Compound, System, Method, Remark, Initial-state Ga 1s core-level shift (CLS) from the mean Ga binding energy in the defect-free film [eV], Change in the atom's initial-state Ga 1s binding energy on introducing the defect [eV]
a-InGaZnO4 at a low density of 4.75 g/cm³, "Ga atom (bonded to 4 O; 3.26 Å from the defect) at interstitial H (charge -1; as a hydroxyl; nearest metals In at 2.5 Å, Zn at 2.5 Å, In at 2.8 Å, Ga at 2.9 Å and In at 3.0 Å)", r2SCAN, "not checked against measurements; a learned potential made the glass; metals trap two of the electrons, and in HSE06 such forms are almost never as stable as charge +1; without the cell's charged background, about 0.2 eV higher per unit of positive charge; with the core hole its sign may differ", -0.09, -0.15